Calculated properties

Q: What does r2SCAN+rVV10 give for Tl2CdSnS4 (space group I-42m)?
A: The volume is 25.3 Å³ per atom.

Task: estimate the r2SCAN result for Zn3P6N12Cl (space group R3m).
Answer: nearest neighbours (P–N) 1.59 Å, nearest neighbours (Zn–N) 1.98 Å and nearest neighbours (Zn–Cl) 2.47 Å

Task: estimate the r2SCAN+U+rVV10 result for Ga2VI8 (space group C2/m).
Answer: hole mass (along b) 2.9 m_e and hole mass (at 21° from [101]) 7.5 m_e

Task: estimate the r2SCAN result for CaBO2(OH) (space group P2_1/c).
Answer: mean Bader basin volume (Ca) 12.0 Å³, mean Bader basin volume (H) 1.3 Å³, mean Bader basin volume (B) 1.6 Å³ and mean Bader basin volume (O) 16.2 Å³

Q: What does HSE06 give for Mg2Nb2O7 (space group P-1)?
A: The calculated least direct gap is 5.02 eV and the calculated band gap with spin-orbit coupling is 4.99 eV.

Task: estimate the r2SCAN result for MnPd2Au9 (space group P4/mmm).
Answer: formation energy -0.13 eV per atom

Task: estimate the r2SCAN result for Tl2MoO2F4 (space group Ama2).
Answer: electron mass (along c) 7.2 m_e, electron mass (along b) 8.6 m_e and electron mass (along a) 8.6 m_e

Task: estimate the r2SCAN+rVV10 result for C12H12Br2CdN2O2 (space group P-1).
Answer: electrons per atom (filled shells, N 2p) 3.7, band centre from the valence band top (filled shells, N 2p) -3.47 eV, electrons per atom (filled shells, H 1s) 0.7, band centre from the valence band top (filled shells, H 1s) -5.56 eV, electrons per atom (filled shells, Cd 4d) 10 and band centre from the valence band top (filled shells, Cd 4d) -6.82 eV

Task: estimate the r2SCAN result for Ca2Ir2Cu (space group Immm).
Answer: interband ε2 (0.5 eV) 34, interband ε2 (0.75 eV) 27, interband ε2 (1 eV) 20, interband ε2 (1.25 eV) 24, interband ε2 (1.5 eV) 18 and interband ε2 (2 eV) 9.1

Task: estimate the r2SCAN result for TaNiCu2 (space group Pmmn).
Answer: mean Bader basin volume (Ta) 13.3 Å³, mean Bader basin volume (Ni) 12.8 Å³ and mean Bader basin volume (Cu) 12.3 Å³

Q: What does r2SCAN give for HfZrTiNi3PdAs4 (space group Pm)?
A: The mean Bader basin volume (Hf) is 13.5 Å³, the mean Bader basin volume (Zr) is 13.6 Å³, the mean Bader basin volume (Ti) is 10.3 Å³, the mean Bader basin volume (Ni) is 13.1 Å³, the mean Bader basin volume (Pd) is 16.9 Å³ and the mean Bader basin volume (As) is 20.3 Å³.

Q: What does r2SCAN give for Sc2Ag4Zn5 (space group Fmmm)?
A: The electrons per atom (filled shells, Sc 3d) is 2.0, the band centre from the Fermi level (filled shells, Sc 3d) is -1.56 eV, the electrons per atom (filled shells, Ag 4d) is 9.8, the band centre from the Fermi level (filled shells, Ag 4d) is -5.31 eV, the electrons per atom (filled shells, Zn 3d) is 10 and the band centre from the Fermi level (filled shells, Zn 3d) is -7.51 eV.

Task: estimate the r2SCAN result for Ti2RuPt (space group Cmcm).
Answer: formation energy -0.86 eV per atom

Task: estimate the r2SCAN+rVV10 shifted to the HSE06 gap result for AgRe2O8 (space group P-1).
Answer: refractive index at 589 nm (at 46° from c) 2.01, refractive index at 589 nm (at 41° from b) 2.18 and refractive index at 589 nm (at 41° from a) 2.18

Q: What does HSE06 give for Rb4Ag2SbAs (space group Amm2)?
A: The calculated least direct gap is 1.82 eV, the calculated band gap with spin-orbit coupling is 1.80 eV and the calculated least direct gap with spin-orbit coupling is 1.80 eV.

Q: What does r2SCAN+rVV10 give for C9H11Br2NO5 (space group P-1)?
A: The formation energy is -0.29 eV per atom.